Computed values

According to HSE12+SOC, Sc5PdAl4 (P4/mmm) (on the lattice of Sc5PdGa4) (remark: doubtful) has a density of electronic states g(E) within roughly 0.2 eV on either side of the Fermi level of 0.249 states/eV per atom. According to DFT-r2SCAN, W5P4 (I4/m) has a V/N of 15.7 Å3/atom.